First-principles data

[PBEsol] SiGeC2 (P-4m2), neutral Ge-on-C antisite (next to 2 Ge and 2 Si), 32-atom cell, from the pure elements: formation energy = 3.67 eV
[PBEsol] Sc5YN6 (P2/m), neutral vacant N site (VN) (site 3 of 4), 24-atom cell, from the pure elements: formation energy = 3.57 eV
[PBE+D3(BJ)] WMoS4 (P-6m2), neutral S interstitial, under -3% of biaxial strain in the (0001) plane, 24-atom cell, from the pure elements: formation energy = 3.20 eV
[r2SCAN] Al3NP2 (C222), neutral Cu interstitial (Cu_i), 24-atom cell, from the pure elements (remark: doubtful: it includes the strain energy of another functional's geometry): formation energy = 1.16 eV
[PBEsol] Mg2Ca (P63/mmc), neutral Mg antisite on the Ca site (MgCa), 36-atom cell, Mg-rich: formation energy = 0.19 eV
[PBE] willemite-II silicon nitride (I-43d), neutral vacant Si site (VSi), 28-atom cell, Si-rich (remark: doubtful: it includes the strain energy of another functional's geometry): formation energy = 9.85 eV
[SevenNet-l3i5 (machine-learned potential)] Hf2GeSiO8 (I-4), neutral O vacancy (next to 1 Ge), 24-atom cell, from the pure elements: formation energy = 3.82 eV
[r2SCAN] Cd6TeS3Se2 (Cm), neutral vacant Se site (VSe) (site 2 of 2), 36-atom cell, from the pure elements: formation energy = 3.17 eV
[r2SCAN] SnGeSiN4 (Pm), neutral Ge-on-Sn antisite (site 1 of 2), 28-atom cell, from the pure elements: formation energy = -1.57 eV
[PBEsol] alpha-PbO2-type germanium dioxide, neutral O self-interstitial (O_i), 24-atom cell, O-rich: formation energy = 3.98 eV
[PBE] gamma′-Co3W, neutral B interstitial (B_i), 32-atom cell, from the pure elements: formation energy = 0.07 eV
[MACE-MPA-0 (machine-learned potential)] SnSi5N8 (Pm), neutral vacant N site (VN) (site 4 of 8), 28-atom cell, from the pure elements: formation energy = 2.49 eV
[PBEsol] Mg6S3SeTe2 (Pmm2), neutral Mg vacancy (site 2 of 6), 24-atom cell, from the pure elements: formation energy = 5.16 eV
[r2SCAN] lanthanum yttrium oxide (LaYO3) (P2/m), neutral Y self-interstitial (Y_i), 30-atom cell, from the pure elements: formation energy = 5.50 eV
[PBE+D3(BJ)] Li2GaAlTe4 (I-4), neutral Li-on-Ga antisite, 32-atom cell, from the pure elements (remark: doubtful: it includes the strain energy of another functional's geometry): formation energy = 1.24 eV
[PET-OMat-S (machine-learned potential)] Sn2CuAuNi4 (R-3m), neutral vacant Ni site (VNi) (next to 1 Au, 3 Cu, 6 Ni and 4 Sn), 32-atom cell, from the pure elements: formation energy = 0.06 eV
[PBEsol] NaSi2N3 (Cm), neutral vacant Na site (VNa), 36-atom cell, from the pure elements (remark: doubtful: it relaxed to a cell whose proportions differ from the given one's by over 8%): formation energy = 2.97 eV
[PW91] Ga2AsSb (Pmm2), neutral vacant Ga site (VGa) (next to 3 As and 1 Sb), 24-atom cell, from the pure elements (remark: doubtful: it includes the strain energy of another functional's geometry): formation energy = 2.36 eV
[r2SCAN] Heusler LiPd2Ge (Fm-3m), neutral Li vacancy, 32-atom cell, from the pure elements: formation energy = 1.24 eV
[PBEsol] AlZr6SiC4 (P-6m2), neutral vacant Zr site (VZr) (site 1 of 3), 36-atom cell, from the pure elements: formation energy = 6.25 eV
[SevenNet-0 (machine-learned potential)] HfZrO4 (P-4m2), neutral Hf antisite on the Zr site (HfZr), under +1% of biaxial strain in the (001) plane, 24-atom cell, from the pure elements: formation energy = -0.62 eV
[LDA] TiSiC2 (P3m1), neutral Ti antisite on the Si site (TiSi), 36-atom cell, from the pure elements (remark: doubtful: it includes the strain energy of another functional's geometry): formation energy = -0.57 eV
[RPBE] Al4Ga4P5As3 (Cm), neutral H interstitial (H_i), 32-atom cell, from the pure elements (remark: doubtful: it includes the strain energy of another functional's geometry): formation energy = 2.22 eV
[PBE] MnSr2O4 (I4/mmm), neutral vacant Mn site (VMn), 28-atom cell, from the pure elements (remark: doubtful: it includes the strain energy of another functional's geometry): formation energy = 8.47 eV
[r2SCAN] Al3AsSb2 (Cm), neutral vacant Sb site (VSb), 30-atom cell, from the pure elements: formation energy = 3.86 eV
[PBEsol] nickel tungstate (NiWO4) (P2/c), neutral W antisite on the Ni site (WNi), 24-atom cell, from the pure elements (remark: not the ground state; doubtful): formation energy = -0.78 eV
[PBE] HfSSe, neutral vacant Se site (VSe) (site 1 of 3) in a sheet, 27-atom cell, from the pure elements (remark: doubtful: it includes the strain energy of another functional's geometry): formation energy = 3.06 eV
[PET-OMat-S (machine-learned potential)] TaSiC2 (P3m1), neutral Ta antisite on the Si site (TaSi) (site 1 of 3), 36-atom cell, from the pure elements: formation energy = 0.04 eV
[SevenNet-0 (machine-learned potential)] ZnCdO2 (P3m1), neutral vacant O site (VO) (next to 1 Cd and 3 Zn), 36-atom cell, from the pure elements: formation energy = 3.29 eV
[PBE] GeSiN2O (Cm), neutral Ge antisite on the Si site (GeSi), 30-atom cell, from the pure elements (remark: doubtful: it includes the strain energy of another functional's geometry): formation energy = 2.82 eV
[r2SCAN] Zn2CdSe3 (P63mc), neutral vacant Cd site (VCd), 48-atom cell, from the pure elements (remark: doubtful): formation energy = 3.28 eV
[PBEsol] cubic BAs (F-43m), neutral As vacancy, 32-atom cell, As-rich: formation energy = 5.80 eV